| Formula | Case | Theory | Remark | Valence band maximum relative to the vacuum above (at 0.23 of the way from Γ to K) [eV] | Share of the valence band maximum on layer 1 from the bottom [%] | Share of the valence band maximum on layer 2 from the bottom [%] | Conduction band minimum relative to the vacuum above (at 0.50 of the way from Γ to M) [eV] | Share of the conduction band minimum on layer 1 from the bottom [%] | Share of the conduction band minimum on layer 2 from the bottom [%] |
|---|---|---|---|---|---|---|---|---|---|
| bilayer of PtSSe (Se-Pt-S from the bottom) on PtS2 in AbC AcB stacking | sites lettered from the bottom, anions in capitals, strained to a common lattice | HSE06 on r²SCAN+rVV10 geometries | not checked against measurements | -6.786 | 37 | 63 | -5.052 | 78 | 22 |